DFT results

Within HSE06, neutral Co_Ru (site 1 of 4) in Al8 Co1 Ru7 in Cmmm (32-atom cell) is found to have a DOS within ~0.4 eV of EF of 0.488 states/eV per atom.

Within HSE06, neutral v_Ir in Al2 Fe2 Ir1 Rh1 Ti2 in P-4m2 (32-atom cell, from the pure elements) (remark: doubtful: it includes the strain energy of another functional's geometry) is found to have a formation energy E_f of 5.76 eV.

Within MACE-MPA-0 (machine-learned potential), Co1 La4 Ni3 O10 in P-1 is found to have a K0 of 109 GPa.

Within LDA, a (110)-oriented surface of Al2 Co1 Ta1 in P4/mmm (10.0 Å film) (remark: doubtful: it includes the strain energy of another functional's geometry) is found to have a surface energy of 2.66 J m-2.

Within HSE06, Br1 Cu1 I3 In1 in P1 is found to have a unit cell dimension a of 6.466 Å, a length of lattice vector b of 6.647 Å and a unit-cell parameter c of 7.342 Å.

Within SCAN, In_Si in A15 Cr3Si (1 in 8) is found to have a DOS within ~0.4 eV of EF of 0.667 states/eV per atom.

Within LDA, a (001)-oriented surface of Mg1 Pt1 Sc1 in Pnma (8.3 Å film) is found to have a WF of 3.62 eV.

Within r2SCAN, a film with its surfaces parallel to the (10-10) planes of Al3 Ir1 Nb2 (about 9 Å thick (on the ordered crystal's own axes), with Co for the outermost Al) (remark: doubtful: the cell isn't fully relaxed) is found to have a total magnetic moment per atom of 0.13 μ_B/atom.

Within HSE06, As1 Cs1 F4 in C2 is found to have a theoretical band gap of 6.24 eV.

Within LDA, S_Cl in Ca1 Cl2 Cs2 I2 in I4/mmm (1 in 10) is found to have a theoretical maximum bandgap in the neighbourhood of the Fermi energy of 3.468 eV and a theoretical energy of the lowest unoccupied state relative to the highest occupied state of 0.191 eV.

Within LDA, neutral Se_Pb (next to 6 Se) in Pb3 S1 Se4 Sn2 in I4/mmm (30-atom cell, from the pure elements) is found to have a formation energy E_f of 1.94 eV.

Within PET-MAD-S 1.6 (machine-learned potential), Cu2 Hf1 Si2 in I4/mmm is found to have a G_VRH of 63.43 GPa, a modulus of elasticity (Hill average) of 167.1 GPa, a single-crystal elastic constant C11 of 233.5 GPa, a single-crystal elastic constant C12 of 119.7 GPa, a single-crystal elastic constant C13 of 102.0 GPa and a single-crystal elastic constant C33 of 254.8 GPa.

Within LDA, Ba2 Ca1 O6 U1 in P2_1/c is found to have an atomic volume of 15.5 Å^3/atom.

P_O (site 3 of 3) in calciotantite (CaTa4O11) (1 in 22) was studied in PBEsol, where its net μ_spin per cell equals 1 μ_B and its largest on-site spin moment equals 0.487 μ_B.

Within PBEsol, Te_Cl in Cl6 Pt1 Tl2 in Fm-3m (1 in 24) is found to have a theoretical energy of the lowest unoccupied state relative to the highest occupied state of 0.000 eV.

Within r2SCAN+SOC, Cu2 Hf4 La1 N8 Y1 in Amm2 is found to have a formation enthalpy of -1.52 eV per atom.

A (010)-oriented surface of Lu1 O4 W1 in P2/c (5.5 Å film) was studied in HSE03, where its WF equals 3.59 eV.

Within r2SCAN+rVV10, the (010) surface of Sn5S6 in C2/m (16.9 Å film) is found to have a surface energy of 0.58 J m-2.

Within r2SCAN, Au_Ir in Ir1 La1 Sr1 in P2_1/m (1 in 8) is found to have a DOS within ~0.4 eV of EF of 0.609 states/eV per atom.

Within LDA, Br_S (site 2 of 4) in Mn1 S4 Sb2 in P-1 (1 in 16) (remark: not the ground state; doubtful: the moment doesn't fit the electron count, so bands are partly filled on this k-mesh) is found to have a net μ_spin per cell of 19.68 μ_B and a largest on-site spin moment of 4.137 μ_B.

Within PBEsol, a (110)-oriented surface of P1 Pt1 Ru1 in F-43m (7.8 Å film) is found to have a DOS within ~0.2 eV of EF of 0.543 states/eV per atom.

A (010)-oriented surface of Al4 Ta1 Ti1 in Cmcm (12.2 Å film) was studied in r2SCAN, where its WF equals 4.17 eV.

A (010)-oriented surface of Sb6 Y5 Zr1 in C2/m (6.4 Å film) was studied in rev-vdW-DF2, where its WF equals 3.75 eV.

The (11-20) surface of K4MgCdSn2 in P-6m2 (10.4 Å film) was studied in r2SCAN, where its conduction band minimum below the vacuum level equals 2.51 eV.